Simulation summary

* PtLaSi2 in C2/c, nickel-for-silicon substitution (3-fold site), 1 out of 16: PET-OMat-S (machine-learned potential) substitution energy E_sub 0.73 eV
* antiperovskite InTi3N, calcium-for-indium substitution, 1 out of 8: r²SCAN+D3(BJ)-ATM (remark: doubtful) substitution energy E_sub 2.94 eV
* V2CS in R-3m, iodine-for-sulfur substitution, 1 out of 7: HSE06 (remark: doubtful: it includes the strain energy of another functional's geometry) substitution energy E_sub 2.72 eV
* A15 IrNb3, rhodium-for-niobium substitution, 1 out of 24: SevenNet-0 (machine-learned potential) substitution energy E_sub -0.17 eV
* Sn4Cu2Ni in R-3m, cobalt-for-copper substitution, 1 out of 8: r2SCAN substitution energy E_sub -0.01 eV
* In3CuIr2Mg3 in P-62m, calcium-for-magnesium substitution, 1 out of 9: HSE06 substitution energy E_sub 0.13 eV
* IrMoV2 in Fm-3m, nickel-for-iridium substitution, 1 out of 8: r2SCAN substitution energy E_sub 1.13 eV
* Co4FeZr in F-43m, zinc-for-iron substitution, 1 out of 4: PET-OMat-S (machine-learned potential) substitution energy E_sub -0.33 eV
* Hg4Zn3Te7 in Cm, Cu substituting for Hg (site 4 of 4), 1 in 12: HSE06 substitution energy E_sub 0.44 eV
* TiZrTe4 in P2/m, indium-for-titanium substitution, 1 out of 4: r²SCAN+D3(BJ) substitution energy E_sub 2.10 eV
* Ti4NbNi3Ge4 in Pm, Pd substituting for Ni (3-fold site), 1 in 6: WC (remark: doubtful: it includes the strain energy of another functional's geometry) substitution energy E_sub -0.21 eV
* GeSiN2O in Pc, chlorine-for-oxygen substitution (next to 1 Ge and 1 Si), 1 out of 8: SevenNet-0+D3(BJ) (machine-learned potential) substitution energy E_sub 2.62 eV
* NiZn2O4 in Imma, Cd substituting for Zn (6-fold site), 1 in 8: LDA (remark: doubtful: it includes the strain energy of another functional's geometry) substitution energy E_sub 1.85 eV
* NbLiO3 in Pm, fluorine-for-oxygen substitution (2-fold site), 1 out of 18: AM05 (remark: doubtful: it includes the strain energy of another functional's geometry) substitution energy E_sub -0.72 eV
* NbHf2TiO8 in Pmm2, zirconium-for-hafnium substitution (site 2 of 2), 1 out of 4: r2SCAN (remark: doubtful: it includes the strain energy of another functional's geometry) substitution energy E_sub 0.43 eV
* Be2Hf in P6/mmm, As substituting for Be, 1 in 24: HSE06 (remark: doubtful: it includes the strain energy of another functional's geometry) substitution energy E_sub -2.54 eV